Calculated properties

When CaTiAs2O8 [P-3] is calculated with r2SCAN meta-GGA, the hole mass (harmonic mean over directions) is 2.819 m_e and the median energy of the optical transitions is 7.626 eV.
When NbMnPt4Al2 [P4/mmm] is calculated with DFT (PBEsol) (remark: not the ground state), the largest spin moment on one atom is 3.606 μB.
When FePtPd3Ir3 [Pmm2] is calculated with DFT (PBEsol), the volume is 14.1 Å³/atom.
When SnWS4 [Pmma] is calculated with DFT (PBEsol) (remark: doubtful: the cells may differ in a second way, such as a distortion that only some of them made, so their differences needn't come from the stated change), the density is 5.888 g/cm³, the mean distance to the nearest neighbour is 2.322 Å, the lattice constant a is 9.429 Å, the lattice constant b is 3.202 Å and the lattice constant c is 8.047 Å.
When CdHg2ZnS4 [P3m1] is calculated with optPBE-vdW, the shear modulus (Hill average) is 15.47 GPa, the Young's modulus (Hill average) is 42.28 GPa, the elastic constant C11 is 70.86 GPa, the elastic constant C12 is 42.93 GPa, the elastic constant C13 is 38.51 GPa and the elastic constant C33 is 95.59 GPa.
We ran DFT (PBEsol) on Sc3FeSe6 [R-3] and found that its volume is 22.4 Å³/atom.
When C6H6IP [P21/m] (at 2 GPa) is calculated with r2SCAN+D3(BJ), the volume is 11.4 Å³/atom.
When Zr2Ir2InAl [P-6m2] is calculated with PET-OMAD-S (machine-learned potential), the elastic constant C44 is 20.28 GPa, the Poisson's ratio (Hill average) is 0.405, the longitudinal speed of sound in a polycrystal is 4.247 km/s, the transverse speed of sound in a polycrystal is 1.695 km/s and the elastic Debye temperature is 220.8 K.
We ran r2SCAN meta-GGA on Pt16BiAs [C2/m] (remark: without LO-TO splitting) and found that its highest zone-center phonon is 178 cm-1.
We ran r2SCAN meta-GGA on NbV2Si [Ama2] and found that its elastic Debye temperature is 455.9 K.
We ran DFT-LDA on Rb2ZnCdAs2 [P-4m2] and found that its density of states within about 0.2 eV of the Fermi level is 0.068 states/eV per atom.
We ran r2SCAN meta-GGA on RhCu2Al4 [C2/m] and found that its density is 5.814 g/cm³, its mean distance to the nearest neighbour is 2.557 Å, its lattice constant a is 8.390 Å, its lattice constant b is 2.853 Å, its lattice constant c is 8.079 Å and its β of the conventional cell is 93.64 °.